First-principles data

clean m-ZrO2(-111), O atom (bonded to H and C, and to Zr of the surface; donating an H bond to O) of intact adsorbed CF3COOH, coverage 0.75 per nm² / r²SCAN+rVV10 (remark: at best metastable, as a reacted form is lower; a bond of the surface opens) / bond length O-H 0.99 Å / bond length O-C 1.47 Å / bond length O-Zr (to the surface) 2.28 Å / hydrogen-bond length from H to its acceptor (donated to O) 1.88 Å / height above the adsorbate-free surface's top heavy atom 0.7 Å
3R-MoS2 (R3m), Ba on Mo's site, with the pure elements as reservoirs / HSE06 (remark: a hybrid suits this metal reservoir poorly; not checked against measurements) / formation energy with Fermi level in mid gap 5.92 eV / most stable charge with Fermi level in mid gap -1 e / formation energy with Fermi level at valence band top (charge 0) 6.30 eV / formation energy with Fermi level at valence band top (charge -1) 6.57 eV / formation energy with Fermi level at valence band top (charge -2) 7.48 eV